Calculated properties

compound; system; method; computed band gap [eV]
antiperovskite Ti3InN; biaxially strained by -2.4% in the (111) plane; PBEsol+DMFT; 0.00